First-principles data

Q: What does HSE06 give for interstitial O in amorphous In-Ga-Zn-O with an In:Ga:Zn atomic ratio of 1:2:1 (at a site where it rests at charge 0 as a peroxide ion, with O bonded to In at 2.11 Å, Zn at 2.11 Å, and O bonded to Ga at 1.85 Å, In at 2.32 Å) (remark: a learned potential made the glass; not checked against measurements, and a related check on crystals missed; one site in one model)?
A: The (0/2-) defect level above the top of the valence band is 1.52 eV.

Task: estimate the B2GP-PLYP-D3(BJ)//ωB97X-D3(BJ) result for the gas-phase dissociative ionization e⁻ + GeCl2(NHMe2) → GeCl(NHMe2) + Cl⁺ + 2 e⁻ (remark: not checked against measurements).
Answer: thermochemical threshold at 0 K 17.04 eV